{"compound": "Ba2Sr", "space_group": "#139", "method": "DFT (r2SCAN)", "reflectivity at 450 nm [%]": 50, "reflectivity at 550 nm [%]": 52, "reflectivity at 633 nm [%]": 58, "reflectivity at 650 nm [%]": 57}
{"compound": "C12H32Cl2MgN4O6", "space_group": "#2", "method": "r²SCAN+rVV10", "electron density-of-states effective mass [mₑ]": 2.6, "conduction-band effective DOS at 300 K [per cm³]": 1e+20, "energy separation to the next conduction band [eV]": 0.16, "mh* [mₑ]": 13, "hole DOS mass mdh [mₑ]": 11, "valence band effective density of states Nv at 300 K [per cm³]": 8.7e+20}
{"compound": "CaYRh2", "space_group": "#123", "method": "DFT (r2SCAN)", "resistivity–mean free path product along the worst axis [×10⁻¹⁶ Ω m²]": 13.6}
{"compound": "FeNi3Cu", "space_group": "#11", "method": "DFT (r2SCAN)", "Fe local moment [μ_B]": 3.10, "Cu local moment [μ_B]": 0.04}
{"compound": "pachnolite (NaCaAlF6·H2O)", "method": "DFT (r2SCAN)", "electron effective mass me* at 4° to [10−1] [mₑ]": 0.54, "electron effective mass me* at 11° to [101] [mₑ]": 0.55, "effective electron mass in the b direction [mₑ]": 0.59}
{"compound": "LaPtSiN", "space_group": "#129", "method": "DFT (r2SCAN)", "resistivity–mean free path product along the worst axis [×10⁻¹⁶ Ω m²]": 21.2}
{"compound": "LiInUBr6", "space_group": "#163", "method": "r²SCAN+U", "mean atomic volume [Å3/atom]": 35}
{"compound": "FeRuIrAl", "space_group": "#216", "method": "DFT (r2SCAN)", "elastic constant C11 [GPa]": 393, "elastic constant C12 [GPa]": 172, "elastic constant C44 [GPa]": 154}
{"compound": "SrAg2MgCl6", "space_group": "#146", "method": "hybrid DFT (HSE06)", "theoretical energy gap [eV]": 4.2}
{"compound": "Sr2Au3Ga4Si", "space_group": "P-4m2", "method": "DFT (r2SCAN)", "real permittivity ε′ at 633 nm": -11, "imaginary permittivity ε″ at 633 nm": 15}
{"compound": "KNi2In9", "space_group": "#191", "method": "DFT (r2SCAN)", "reflectivity at 450 nm [%]": 68, "reflectivity at 550 nm [%]": 66, "reflectivity at 633 nm [%]": 69, "reflectivity at 650 nm [%]": 69}
{"compound": "elpasolite Rb2KCuF6", "method": "hybrid DFT (HSE06)", "theoretical energy gap [eV]": 4.4}